crystal	system	theory	remark	ε(+1/0) − E_VBM, In0.5Ga0.5As [eV]
an As dangling bond (backed by two Ga and one In) with Se in place of the As near the interface of Al2O3 on In0.5Ga0.5As(110)	0.6 Å into the In0.5Ga0.5As from interface 1, the upper (110) face of In0.5Ga0.5As against Al2O3	TASK	one site in one model; one charge is only metastable; the same calculation in HSE06 missed its lab check	-0.26